We ran r²SCAN+D3(BJ) on 2H-SnS2 in P-3m1 (-4.5% biaxial strain in the (0001) plane) and found that its energy relative to the unstrained cell is 54.12 meV/atom and its mean in-plane stress, positive in tension is -8.974 GPa.

We ran PBEsol on AgZnVS2O2 in C2 (remark: doubtful) and found that its static dielectric constant is 14.0.